Simulation summary

| Compound | Case | Theory | Remark | Base-10 logarithm of the desorption rate constant in s⁻¹ at 200 °C | Base-10 logarithm of the desorption rate constant in s⁻¹ at 300 °C | Base-10 logarithm of the desorption rate constant in s⁻¹ at 400 °C |
|---|---|---|---|---|---|---|
| CH3CHO adsorbed on Al-terminated RuAl(100) | - | detailed balance with unit sticking on optB88-vdW//rev-vdW-DF2 | the same calculation in rev-vdW-DF2 missed its lab check on binding energies | -1.1 | 2.1 | 4.3 |
| chd adsorbed on W(110) | chd: 1,3-cyclohexadiene | detailed balance with unit sticking on r²SCAN+rVV10//rev-vdW-DF2 | the same calculation in rev-vdW-DF2 missed its lab check on binding energies | -16.1 | -10.1 | -5.9 |